Calculated properties

formula	system	method	remark	cell length a [angstrom]	lattice constant b [angstrom]	cell length c [angstrom]	V/Z [Å³]	average bond angle at the anions bridging octahedra [degrees]	maximum deviation of the cell angles from 90° [degrees]
perovskite cell of 8 SrHfO3 units with 1 of its hafnium atoms replaced by cerium	SG P-1, σ_ij = 0, pseudocubic a ≤ b ≤ c	GGA-PBEsol	not checked against measurements	4.092	4.099	4.101	68.77	154.7	0.5